Au5 Cr3 [Cmmm] | r²SCAN+rVV10 | atomic volume: 16 Å³/atom
Mg2Pd5Pt4 [P-1] | r2SCAN | formation enthalpy: -0.4 eV per atom